LDA+U gives the (100) surface of TmCo2Ge2 (I4/mmm) (3.9 Å film) (remark: doubtful) an electronic density of states near the Fermi level (within about 0.2 eV) of 1.196 states/eV per atom.

r²SCAN+rVV10 predicts that the (110) surface of W3Cr2 (P4/mmm) (8.6 Å film) has an electronic density of states near the Fermi level (within about 0.2 eV) of 0.875 states/eV per atom.

r²SCAN predicts that the (110) cubic Y₂RhPd surface (Fm3̄m) (7.3 Å film) (remark: doubtful) has an electronic density of states near the Fermi level (within about 0.2 eV) of 0.708 states/eV per atom.

HISS gives the (101̄0) hexagonal IrGa₂ surface (P6̄2m) (18.4 Å film) an electronic density of states near the Fermi level (within about 0.2 eV) of 0.260 states/eV per atom.

GGA-PBEsol gives a thin film exposing the (101̄1) face of Au₃SnBi₃ (about 14 Å thick (on the ordered crystal's own axes), with As for the outermost Bi) (remark: doubtful) an electronic density of states near the Fermi level (within about 0.2 eV) of 0.395 states/eV per atom.

r²SCAN gives the (101̄0) hexagonal Y₂CuAl₃ surface (P6₃/mmc) (4.8 Å film) an electronic density of states near the Fermi level (within about 0.2 eV) of 0.868 states/eV per atom.

PBEsol+U predicts that HoCuAs2 (P4/nmm) has an electronic density of states near the Fermi level (within about 0.2 eV) of 0.250 states/eV per atom, a spin polarization near the Fermi level of 2.75 % and a highest spin magnetic moment among all atomic sites of 3.952 Bohr magnetons.

GGA-PBEsol gives the (100) surface of TiNi5Cu2 (I4/mmm) (3.6 Å film) an electronic density of states near the Fermi level (within about 0.2 eV) of 1.122 states/eV per atom.

r²SCAN gives the (101) tetragonal Ta₄NbW surface (P4/mmm) (9.3 Å film) an electronic density of states near the Fermi level (within about 0.2 eV) of 1.083 states/eV per atom.

r²SCAN+D3(BJ)-ATM gives the (101̄0) hexagonal Sr₂Zn₆Ga₃ surface (P6̄2m) (13.3 Å film) an electronic density of states near the Fermi level (within about 0.2 eV) of 0.397 states/eV per atom.

HSE06 gives the (110) tetragonal ScTe surface (P4/nmm) (14.1 Å film) an electronic density of states near the Fermi level (within about 0.2 eV) of 0.362 states/eV per atom.

SOGGA predicts that Heusler MnRu₂Ga (Fm3̄m) (remark: not the ground state) has an electronic density of states near the Fermi level (within about 0.2 eV) of 0.366 states/eV per atom, a mean Fermi speed of 3.385 10⁵ m/s, a spin polarization near the Fermi level of 63.69 % and a highest spin magnetic moment among all atomic sites of 2.553 Bohr magnetons.

GGA-PBEsol predicts that the (110) surface of FeCo4Al3 (P4/mmm) (10.0 Å film) has an electronic density of states near the Fermi level (within about 0.2 eV) of 0.595 states/eV per atom, a spin polarization near the Fermi level of -12.86 % and a highest spin magnetic moment among all atomic sites of 2.850 Bohr magnetons.

HSE06 predicts that the (110) surface of RhAg8 (I4/mmm) (12.0 Å film) has an electronic density of states near the Fermi level (within about 0.2 eV) of 0.296 states/eV per atom.

GGA-PBEsol predicts that AmCl3 (P63/m) (remark: doubtful) has an electronic density of states near the Fermi level (within about 0.2 eV) of 1.858 states/eV per atom and a spin polarization near the Fermi level of 100 %.

HSE06 gives the (100) surface of Y5PtS4 (I4/mmm) (3.9 Å film) an electronic density of states near the Fermi level (within about 0.2 eV) of 0.989 states/eV per atom.